Within rev-vdW-DF2, Ru(CO) on CO/Ru(0001) at a precoverage of 9.8 CO/nm² (1.02 nm² cell) (remark: an adsorbed state may be short-lived) is found to have a total net Bader charge summed over the adsorbate atoms of 0.10 e, a ΔΦ (after minus before adsorption) of -0.24 eV and an upper end of the adsorbate's harmonic vibrational spectrum of 1819 cm^-1.
Within r2SCAN meta-GGA, an O atom (bonded to 2 In and 1 Ga; 3.58 Å from the defect) at interstitial H (charge +1; as a hydroxyl; nearest metals In at 2.6 Å, In at 2.7 Å, In at 2.8 Å, In at 2.9 Å and In at 3.0 Å) in a-In-Ga-O (cation ratio In:Ga = 3:1) (remark: not checked against measurements; a learned potential made the glass; includes a lasting rearrangement of the glass; without the cell's charged background, about 0.2 eV higher per unit of positive charge; with the core hole its sign may differ) is found to have an initial-state O 1s binding energy relative to the average for oxygen in the defect-free film of 0.04 eV and an initial-state ΔBE(O 1s) vs. the same atom without the defect of 0.00 eV.
Ce-doped monoclinic HfO2 (P21/c) with 6.25% of cation sites substituted (clamped to the polar phase's (001) plane at +2% biaxial strain, in its own lowest orientation, one quasi-random Hf30Ce2O64 cell) was studied in DFT-LDA (remark: not checked against measurements), where its energy above the polar Pca2_1 film equals -66.4 meV per formula unit.
Within transition-state theory on optB88-vdW//r²SCAN+rVV10, bis(ethylcyclopentadienyl)ruthenium adsorbed on a full inhibitor layer of butanethiol (bound by BuSH + OH* → C4H9S* + H2O; 5.6 per nm²), less one molecule per cell, on OH-covered Cu2O(100) (5.6 bridging OH per nm²), a model for native Cu oxide (1.43 nm² cell, gas at 10 Pa) (remark: not checked against measurements; with estimated vibrations) is found to have a log10 θ_mol,eq (fractional, non-reactive) at 250 °C of -6.1.
An In_Nb center in rhombohedral LiNbO3 [R3c] was studied in r²SCAN with HSE06 band edges + a polaron self-interaction correction (remark: such peaks were too low in GaN), where its luminescence band maximum for radiative capture of an electron by the defect with charge -1 equals 2.27 eV.
Within ωB97X-D3(BJ), gaseous In(acac)3⁺ (doublet, cation of: tris(acetylacetonato)indium) is found to have an E_ZPE of 9.215 eV.
Within ωB97X-D3(BJ), gaseous Nb(O)H3 (name: trihydridooxoniobium) is found to have a Nb–O distance of 1.666 Å, a center-to-ligand Nb-H separation of 1.772 Å, an angle between two Nb–H bonds of 114 deg and a hydrogen–niobium–oxygen angle of 104 deg.
The reaction Si-O + HF → Si-F + H-O of one molecule with one Si-O bond in SiO2 (amorphous, ordinary density, from bond switching) (at one 1.61 Å bond picked as typical, with the attacked Si bonded to 4 O, and the leaving O to 2 Si at an angle of 141° to the bond) was studied in PBE0-D3(BJ) on r²SCAN+rVV10 geometries (remark: the glass is a bond-switching model; the highest of 2 saddles), where its computed Γ-point band gap of the cell at the transition state equals 7.98 eV.
the gas-phase dissociation GeMe(OH)3 → Ge(OH)3 + CH3 was studied in r²SCAN-D4//ωB97X-D3(BJ) (remark: not checked against measurements), where its D_0 equals 3.17 eV.
Within rev-vdW-DF2, the Langmuir–Hinshelwood step N(CH3)2* + N2H4* → HN(CH3)2* + NH2NH* on Mo(321) (remark: this method missed its lab check; a much lower path may exist) is found to have an E_a relative to separately adsorbed reactants of 1.14 eV.
The V_O-H_i complex in rutile SnO2 (charge +1, C2v symmetry, local vibrational mode: the highest of 3) was studied in r2SCAN meta-GGA (remark: the H fills the vacancy), where its harmonic vibrational frequency equals 1085 cm^-1, its harmonic frequency with the defect's H replaced by D equals 813 cm^-1 and its harmonic wavenumber after ¹⁶O → ¹⁸O isotopic substitution of one oxygen atom 2.56 Å from the defect's hydrogen equals 1083 cm^-1.
O-site vacancy in an amorphous InGaZnO4 model cooled at 270 K/ps was studied in r2SCAN meta-GGA (remark: a learned potential made the glass; not checked against measurements; the RPA puts such levels lower in energy; some of its traps are shallow in r2SCAN, and may ionise in a larger cell), where its site-to-site standard deviation of the +2/0 thermodynamic transition level equals 0.35 eV, its spread (1σ) of the +2/0 defect transition level over sites, once any downhill hop has occurred in each charge state equals 0.35 eV and its σ_sites of the +2/0 transition level, both charges at a single site equals 0.30 eV.
An O atom (neighbours Ga at 1.89 Å (which has 4 O), Ga at 1.90 Å (4 O), Ga at 2.10 Å (4 O); 3.03 Å from the defect) at an O vacancy (charge +1; the missing O was bonded to 3 Ga; nearest metals Ga at 1.5 Å, Ga at 1.9 Å, Ga at 2.2 Å, Ga at 3.2 Å and Ga at 3.6 Å) in a-Ga-Zn-O (cation ratio Ga:Zn = 5:1) was studied in r2SCAN meta-GGA (remark: not checked against measurements; a learned potential made the glass; this form is never the stable one in HSE06), where its ¹⁷O Fermi contact term equals -81.0 MHz, its smallest-magnitude principal component of the oxygen-17 hyperfine interaction equals -69.0 MHz, its ¹⁷O HFC tensor principal value of intermediate magnitude equals -69.0 MHz and its largest-magnitude ¹⁷O A-tensor principal component equals -104 MHz.
Within r²SCAN with HSE06 band edges, In on Y's site in cubic Y2O3 [Ia-3] (on the 8a site with 6 O neighbours at a mean 2.28 Å, in the growth that favours it most, with chemical potentials relative to the elements of -2.98 eV for In and -8.04 eV for Y) (remark: not checked against measurements) is found to have an E_f(q = 0, E_F = E_VBM) of 0.29 eV, an E_f(q = -1, E_F = E_VBM) of 5.46 eV, an E_f(q = -2, E_F = E_VBM) of 9.91 eV and a midgap formation energy of 0.29 eV.
Within PBE0-D3(BJ), the gas-phase reaction AlMe3(OH2) → AlMe3 + H2O (remark: this method missed its lab check) is found to have a bond dissociation energy at 298 K (as an enthalpy) of 64.0 kJ mol⁻¹ and a molar reaction entropy Δ_rS_m at 298 K and 1 bar of 132 J/(mol K).
The reaction Ti-O + NH3 → Ti-NH2 + H-O of one molecule with one Ti-O bond in vitreous TiO2 (at one 1.78 Å bond picked for a low transition state, with the attacked Ti bonded to 5 O, and the leaving O to 2 Ti at an angle of 131° to the bond, at the transition state) was studied in r²SCAN+rVV10 (remark: a learned potential made the glass; other bonds change too; the attacked bond doesn't fully break), where its imaginary vibrational frequency with the remaining glass atoms frozen equals 841 cm^-1, its Ti···O separation of the attacked centre and the leaving atom equals 1.94 Å, its Ti–N_mol distance at the attacked Ti equals 2.19 Å, its distance d(N–H) between the molecule's N and the H being transferred equals 1.41 Å and its r(leaving O···transferred H) equals 1.12 Å.
gaseous CBr3 (name: tribromomethyl radical) was studied in CCSD(T)//ωB97X-D3(BJ), where its adiabatic ionisation energy equals 7.83 eV.
A V_Al center in Al3Ta [I4/mmm] (the 4d Al site, D022 structure) was studied in RPBE + dilute-defect thermodynamics (remark: not checked against measurements), where its effective E_f of the defect in stoichiometric material at low T equals 1.73 eV.
monoclinic (P21/c) ZrO2 with Gd on 6.25% of the cation sites and compensating vacancies on 1.56% of the O sites (clamped to the polar phase's (001) plane at -1% biaxial strain, in its own lowest orientation, one quasi-random Zr30Gd2O63 cell) was studied in DFT-LDA (remark: not checked against measurements), where its energy above the polar Pca2_1 film equals -12.1 meV per formula unit.
Within ωB97M-V//r²SCAN+rVV10, the ligand transfer F* + Hacac → acac* + HF, which hands acac to a top Al atom (originally bonded to 2 O and 2 F) on amorphous-phase Al2O3, θ(F) = 7.2 nm⁻² (1.11 nm² cell) (remark: r2SCAN+rVV10 missed its lab check on barriers; a higher saddle may lie on the way; one patch of a glass that a learned potential made; the barrier may be largely the molecule's release from another site; the surface is metastable, as it has a lower form) is found to have an activation energy E_a, referenced to the adsorbed state of 1.34 eV, a transition state energy with respect to the separated reactants of -0.42 eV and an energy barrier of the back reaction from the adsorbed products of 0.14 eV.
P21/c-phase ZrO2 with 3.12% of the cation sites taken by Y and 1.56% of the anion sites taken by F (stress-free, one quasi-random Zr31YO63F cell) was studied in DFT-LDA, where its mean static dielectric constant at fixed strain equals 19.2, its smallest eigenvalue of the static ε_r tensor at zero strain change equals 15.8, its middle principal static relative permittivity at fixed strain equals 20.1 and its maximum principal value of the clamped static dielectric tensor (constant strain) equals 21.8.
The reaction GeH4(g) → GeH3* + H* (dissociative adsorption; GeH3 goes to the Ge atom and H to the Si atom) at neighbouring atoms of two dimers in one row (bare Si and bare Ge) on clean Si(001)-2×1 (2.36 nm² cell) was studied in RPBE//r²SCAN+rVV10 (remark: not checked against measurements), where its pre-reaction adsorption energy, negative when bound equals 0.13 eV.
A Ga atom (neighbours O at 1.84, 1.86, 1.88 and 1.97 Å; nearest metal Ga at 2.74 Å; 4.12 Å from the defect) at an O vacancy (charge +1; the missing O was bonded to 1 In and 2 Ga; nearest metals Ga at 1.8 Å, In at 2.0 Å, Ga at 2.5 Å, Ga at 3.4 Å and Ga at 3.5 Å) in a-In-Ga-O (cation ratio In:Ga = 1:5) was studied in LAK on r²SCAN geometries (remark: a learned potential made the glass), where its s-projected atomic spin population (PAW sphere) equals 0.008 electrons, its p component of the local spin magnetization in the PAW sphere equals 0.006 electrons and its d spin density integrated over the atom's PAW sphere equals 0.001 electrons.
Within rev-vdW-DF2, the reaction Al(CH3CH(CH2)CH3)Br2* → AlBr2* + CH3CH(CH2)CH3* on Al/Sc-terminated Al3Sc(111) is found to have a transition-state Al–C bond length for the bond being broken of 2.79 Å, a ν‡ (magnitude of the imaginary frequency, fixed slab) of 121 cm^-1, a Bader charge on the adsorbate in the transition state (net) of -1.30 e and a ZPE(TS) − ZPE(reactant state) of -0.01 eV.
Within ωB97M-V/SMD//B3LYP-D4, solution-phase Si–Br scission by HF (halogen-etched silicon model cluster Si(SiH3)3–Br, water as solvent) (1 further explicit water, etchant at 1 mol/L, associative path) (remark: this method missed its lab check; no saddle was found, so a constrained structure stands in for it) is found to have a ΔG_TS2 relative to the free reactants (Si-Br breaking, T = 25 °C) of 82.3 kJ mol⁻¹.
L12 YIn3 (r2SCAN structure) was studied in r²SCAN + spin-orbit coupling + Boltzmann transport with a constant mean free path (remark: the same calculation in r2SCAN missed its lab check), where its ordinary Hall coefficient R_0 in the weak-field limit at 295 K (negative for electron-like carriers) equals -0.791 ×10⁻¹⁰ m³/C.
the process HF + SiF2(NH2)(NHSiH3) → SiH3(NH2) + SiF3(NH2) in the aqueous phase (undissociated molecules at 1 mol/L in pure water, no explicit solvent) was studied in LC-ωPBE-D3(BJ)/SMD//B3LYP-D4 (remark: checked against only a few measurements; the continuum hydrates HF too weakly), where its Δ_rG(25 °C) equals -52.3 kJ mol⁻¹.
Within r²SCAN + T-matrix and Boltzmann transport, the Ga vacancy in β-Ga2O3 [C2/m] (octahedral Ga site, charge -3, no free-carrier scattering, 1e20 defects/cm³, averaged over directions) (remark: this method missed its lab check on dopants that give free carriers; the defect's scattering is probably a little low; probably a little high, from the phonon mesh; a lower structure may have been missed; this charge state may not be the stable one) is found to have a lattice thermal conductivity suppression (1 − κ_L/κ_L,0) at 300 K of 27 % and an increase in thermal resistivity at 300 K of 20 m K/kW.
Within binary-encounter-Bethe (BEB) theory on Hartree-Fock orbitals with an ωB97M-V threshold, gaseous Mo(CO)4(NH3) (name: amminetetracarbonylmolybdenum) (remark: not checked against measurements; Hartree-Fock's electronic state may differ from DFT's) is found to have a maximum total EI cross section of 19.6 Å² and a peak position of the electron-impact ionization cross section of 84 eV.
Within scalar-relativistic LDA, an isolated neutral B–Pt atom pair (lowest electronic state found, classical scattering by the repulsive part of the potential, by centre-of-mass energy) (remark: not checked against measurements) is found to have a diffusion cross-section Q⁽¹⁾ at E = 100 eV of 2.49 Å², a diffusion cross-section Q⁽¹⁾ at E = 300 eV of 1.52 Å², a diffusion cross-section Q⁽¹⁾ at E = 1000 eV of 0.739 Å² and a diffusion cross-section Q⁽¹⁾ at E = 3000 eV of 0.338 Å².
the gas-phase dissociative ionization e⁻ + SiEt(OMe)2 → Si(OMe)2 + C2H5⁺ + 2 e⁻ was studied in B2GP-PLYP-D3(BJ)//ωB97X-D3(BJ) (remark: not checked against measurements), where its thermodynamic threshold (T = 0 K) equals 9.59 eV.
antimony substituted for one silicon atom 2.6 Å beneath the silicon-terminated (011) surface of RhSi with the MnP-type structure (axes b < a < c) was studied in RPBE on rescaled rev-vdW-DF2 geometries (remark: the same calculation in rev-vdW-DF2 missed its lab check on pure metals), where its Sb-on-Si defect formation energy E_f (chemical potentials: gas-phase SbH3 − 3/2 H2 for Sb, elemental solid for Si) equals 0.33 eV and its segregation energy ΔE_seg referenced to a like site 4.2 Å beneath the surface (negative values favour this site) equals -0.06 eV.